{"formula": "alpha-Al₂O₃", "sg": "R3̄c, no. 167", "case": "defect pair of substitutional magnesium on the aluminum site and hydrogen in an interstitial position, charge +1, spin 1/2, about C1 symmetry, nucleus: Al with 6 O at 1.83 to 1.99 Å, 1.88 Å from the atom with the most spin", "xc": "r2SCAN on HSE06 geometries", "remark": "this charge is never the stable one; the isotropic part lacks core polarization", "a_iso(²⁷Al) [MHz]": -22.0, "²⁷Al dipolar hyperfine coupling b (A_∥ = a_iso + 2b) [MHz]": 0.81}
{"formula": "wurtzite AlN", "sg": "P63mc", "case": "C on N's site next to a vacancy of N, charge -1, spin 1/2, about Cs symmetry, nucleus: Al with 3 N at 1.89 to 1.91 Å, 3.07 Å from the atom with the most spin", "xc": "DFT-HSE06", "remark": "the isotropic part lacks core polarization", "a_iso(²⁷Al) [MHz]": 191, "²⁷Al dipolar hyperfine coupling b (A_∥ = a_iso + 2b) [MHz]": 14.2}